DFT results

[r²SCAN] NaMn₂N₃ in No. 36: D_calc = 3.98 g cm⁻³, energy relative to competing phases = 97 meV per atom, cohesive energy = 4.01 eV per atom, DOS at the Fermi level = 0.26 per eV per atom
[r²SCAN] Nb₄InC₃ in No. 194: shear modulus = 142 GPa, E = 350 GPa
[HSE] Mg2TaN3 in Cmc21: E_form = -1.12 eV per atom
[r²SCAN] LiInCr₄S₈ in No. 216: average volume per atom = 18.9 A^3/atom
[r²SCAN] Al3BC in P63/mmc, (10-10) surface: surface energy γ = 1.78 J/m^2
[r²SCAN+rVV10] silicon monosulfide in No. 36: average volume per atom = 22.1 A^3/atom
[r²SCAN+rVV10] Sm₃Au₃Bi₄ in No. 220, (411) facet (remark: may be polar): surface energy γ = 1.12 J/m^2
[r²SCAN] K2Zn3S4 in Ibam: position of the hole polaron level relative to the valence band edge = 0.86 eV, self-trapping energy for holes = 0.132 eV
[r²SCAN] Mn₆Fe₇ in No. 166, (202̄5) facet: surface energy γ = 2.21 J/m^2
[r²SCAN] LiHfGe in No. 139: average volume per atom = 17.3 A^3/atom
[r²SCAN] beta-Nb2C in P-31m, dilute Ti solute: dilute heat of solution of Ti = -0.31 eV, enthalpy of solution of Ti at saturation = 0.29 eV, relaxation volume of the Ti solute = -1.4 Å³
[r²SCAN+D4] TiSe3 in P21/m, (001) surface: surface energy γ = 0.15 J/m^2
[r²SCAN] CsYSe₂ in No. 166: theoretical bandgap energy = 2.23 eV
[HSE] In₂AlAs₃ in No. 119: theoretical bandgap energy = 1.05 eV
[HSE06+D3] Ge₂As₂Se₅ in No. 164: average volume per atom = 21.4 A^3/atom
[r²SCAN] Ti4GeN2 in Cmcm, interstitial O: binding energy of a single interstitial O atom = 2.79 eV, relaxation volume of one O interstitial = 8.2 Å³, total magnetic moment of the cell with one extra O atom relative to the pristine cell = 0.00 μ_B
[a fit to the RPA's screening (on r²SCAN's bands)] Hg₂ZnS₃ in No. 36: inverse screening length = 1.23 Å⁻¹
[r²SCAN] Hf₂AuAl₃ in No. 166, (123̄2) facet: surface energy γ = 1.94 J/m^2
[RPBE] GdCo₄B in No. 191, (112̄2) facet: RPBE adsorption energy of H = -0.78 eV, RPBE adsorption energy of S = -3.129 eV, difference in energy of adsorption (H minus S) at the GGA-RPBE level = 2.35 eV
[r²SCAN] rock-salt titanium nitride in No. 225: bulk modulus B = 297 GPa; vs observed: bulk modulus 277 GPa
[r²SCAN] Rb₂Pb₂Se₃ in No. 15: clamped-ion permittivity ε∞ computed with the r2SCAN functional = 7.23
[r²SCAN+U] NaNdFeWO₆ in No. 4, (001) facet: adsorption energy E_ads of H₂O on a surface metal or metalloid cation = -1.09 eV, adsorption energy E_ads of CO on a surface metal or metalloid cation = -0.44 eV, relative energy of adsorption ΔEad(CO) − ΔEad(H₂O) at a surface metal or metalloid ion = 0.65 eV
[r²SCAN+rVV10] KSc4S6 in Cmcm: E_form = -2.11 eV per atom
[r²SCAN] Co6Al19 in C2/m, interstitial C: binding energy of a single interstitial C atom = -1.85 eV, relaxation volume of one C interstitial = 2.2 Å³, total magnetic moment of the cell with one extra C atom relative to the pristine cell = 0.00 μ_B